- one Sb atom on free-standing monolayer 1H-MoS2 with a vacancy of one Mo and three of its S neighbours (cut from the upper face), where it lands from above: r2SCAN+rVV10 minimum Sb–S distance 2.64 Å